Simulation summary

crystal & space group & case & functional & remark & result \\
\hline
gaseous RhOCl⁻ & - & quartet, anion of: chlorooxorhodium & ωB97X-D3(BJ) & - & r(Rh-O) 1.738 Å; r(Rh-Cl) 2.379 Å; angle subtended at Rh by Cl and O 180 ° \\
O/TiN(111) (1 ML in bulk-continuation N sites, 1/3 of the O present as OH) & - & O atom (in CH3O3S, which has no bond to the surface; bonded to S; accepting an H bond from O; one of 3 alike) of reacted MeSO3H (split into CH3O3S (with no bond to the surface) and H (on O)), coverage 1.08 × 10¹⁴ cm⁻² & r2SCAN ΔSCF on r2SCAN+rVV10 geometries & its lab check passed, but had no case like this; an idealized termination; other products may be lower; the hole is probably overscreened in this small cell & O 1s XPS peak position on a Fermi-referenced binding-energy scale calibrated with one measured line 531.99 eV \\
freestanding (001)-oriented tetragonal HfO$_2$ (P42/nmc) thin film with a thickness of 6 cation layers & - & Miller indices referred to a 3.6 × 3.6 × 5.2 Å cell, under -1.5% biaxial strain, clean surfaces & LDA on r2SCAN+rVV10 geometries & not checked against measurements & γ$_{surf}$ (mean of both faces, relative to the equally strained crystal) 1.73 J/m2; total energy referenced to the zero-strain bulk monoclinic phase (space group P21/c) 560.7 meV per cation; bulk energy difference ΔE (equally strained parent crystal minus unstrained monoclinic P21/c) 115.8 meV per cation; size of the vacuum-level shift from one face to the other 0.00 eV \\
O dangling bond (backed by one Si) near the interface of SiO2 on Si0.75Ge0.25(001) strained to Si & - & 5.3 Å into the amorphous SiO2 from interface 1, total charge 0, reaction: O-H + H′2 → O-H′ + HH′ & RPBE + transition-state theory with a kT/h prefactor & one path at one site in one model; the products have a lower arrangement; the same calculation in HSE06 missed its lab check & zero-point-corrected log10 of the reverse reaction rate in s⁻¹ at 125 °C -21.9; zero-point-corrected log10 of the reverse reaction rate in s⁻¹ at 400 °C -7.4 \\
loss of one H atom from adsorbed CH$_3$CH$_2$CH$_2$CH to the surface, forming CH$_3$CH$_2$CH$_2$C* and H*, on Si-terminated WSi$_2$(112) in the tetragonal phase & - & - & r2SCAN+rVV10//rev-vdW-DF2 & not checked against measurements & reaction energy for separately adsorbed reactants and products -0.41 eV \\
gas-phase dissociative electron attachment e⁻ + SbCl2(NHMe) → SbCl(NHMe) + Cl⁻ & - & - & PBE0-D3(BJ)//ωB97X-D3(BJ) & not checked against measurements & 0 K thermochemical limit for the reaction -0.03 eV \\
silicon-I & - & $\mathrm{Ir_{Si}}$ center, 1 × 10²⁰ cm⁻³ neutral defects, each with 1 unpaired spin & r2SCAN + T-matrix and Boltzmann transport & this method missed its lab check; leaves out scattering by the defect's spin or reorientation; rough, as its electronic state depends on the k-points & lattice thermal conductivity reduction at room temperature 72 %; Δ(1/κ) at room temperature 15 m K/kW \\
3-layer MoSe$_2$ slab with the stacking sequence AbA-CaC-AbA & - & stacking sequence read from the bottom up, capital letters denote anions & HSE06 on r2SCAN+rVV10 geometries & not checked against measurements & computed band gap 1.63 eV \\
Si3≡C• dangling bond near the SiO$_2$/4H-SiC polar-face interfaces, model 2 & - & 0.8 Å into the 4H-SiC from interface 2, the C face, (000-1), of 4H-SiC against SiO2, total charge 0, reaction: C• + H2 → C-H + H & RPBE & one path at one site in one model; the same calculation in HSE06 missed its lab check & formation energy of the initial state from the neutral dangling bond and gas-phase H$_2$ 0.33 eV; energy of the transition state with respect to the neutral dangling bond plus free H$_2$ 0.78 eV; formation energy of the final state from the neutral dangling bond and gas-phase H$_2$ 0.50 eV; reaction energy for infinitely separated reactants and products 0.29 eV \\
loss of one Cl atom from adsorbed SiCl$_3$F to the surface, forming SiCl$_2$F* and Cl*, on Si-terminated TaSi$_2$(10-12) & - & - & harmonic transition-state theory on rev-vdW-DF2 & this method missed its lab check on barriers & 200 °C forward rate constant, log10(k/s⁻¹) 6.3; 300 °C forward rate constant, log10(k/s⁻¹) 7.3; 400 °C forward rate constant, log10(k/s⁻¹) 8.0; log10 of the reverse rate constant in s⁻¹ at 300 °C, per site at unit coverages -0.9; log₁₀ of the surface reaction probability per collision from the gas phase at 300 °C -5.7 \\
F-43m GaAs host with magnesium incorporated at 1.56% of the gallium lattice positions (3.4×10²⁰ cm⁻³) & - & periodic dopants in the neutral charge state, lattice vectors of the r2SCAN-relaxed undoped host, spin-orbit effects omitted & TASK on r2SCAN geometries & the same calculation in HSE06 missed its lab check & computed bandgap shift of the undoped host with the same number of holes and a uniform compensating background 0.004 eV; shift of the absorption edge to higher energy in the dopant-free host with the same number of holes in jellium 0.288 eV; hole optical mass in the jellium-doped pure host at equal carrier density 0.385 mₑ; ħω_p (unscreened, undoped host with jellium background, equal hole density) 1.11 eV \\
AgCdSb & #216 & at the r2SCAN equilibrium geometry & HSE06 & without dispersion, so weakly bound layers or chains may lie too far apart & average Fermi velocity 9.88 ×10⁵ m/s \\
amorphous Si$_3$N$_4$ film surface with NH$_2$ and NH site densities of 4.3 and 4.3 nm⁻², respectively & - & reaction CHO2* + H2 → HCOOH + H* at a full inhibitor layer of HCOOH (bound by HCOOH + NH2* → CHO2* + NH3; 4.3 per nm²), 1.16 nm² supercell, gas pressure 10 Pa & transition-state theory on ωB97M-V//r2SCAN+rVV10 & r2SCAN+rVV10 missed its lab check on layers' densities and losses; its edge-sharing tetrahedra may be unusually reactive; one patch of a glass that a learned potential made; the slab has a lower form & Arrhenius activation energy E$_a$ with the adsorbed state as initial state, T = 250 °C 2.20 eV; log10 of the first-order rate constant for reaction of the adsorbed species, in s⁻¹, at 250 °C -10.8; log10 of the back-reaction rate constant in s⁻¹ at 250 °C 0.9; log10 of the reaction probability at 250 °C -23.6 \\
(101)-oriented alpha-cristobalite SiO$_2$ with 4.9 Q3 Si-OH surface sites per nm² & - & band of the torsion of OH bonded to Si (one mode per cell) at the reacting site before the step O-HfCl3* + N2H4 → O-HfCl2(NHNH2)* + HCl (earlier: HfCl4 binds at O-H and loses Cl as HCl), simulation cell of 1.6 nm² & rev-vdW-DF2 & not checked against measurements & IR intensity per cell with the field normal to the surface 3.0 km/mol \\
gaseous ScF3 & - & name: scandium trifluoride & ωB97M-V//ωB97X-D3(BJ) & - & E(cation//cation) − E(cation//neutral) -1.18 eV; ΔE for anion relaxation from the neutral equilibrium structure -0.20 eV \\
bare C54-TiSi2(001) & - & reaction MoO2Cl2 → MoOCl2* + O* at a full inhibitor layer of aniline (bound by aniline → C6H6N* + H*; 4.5 per nm²), 1.57 nm² cell & rev-vdW-DF2//r2SCAN+rVV10 & not checked against measurements; the slab has a lower form; the top may be a constrained point on the way into the layer & saddle-point energy relative to the isolated reactants 1.02 eV; TS energy on the inhibited surface relative to that on the uninhibited surface, each at its best site 5.90 eV \\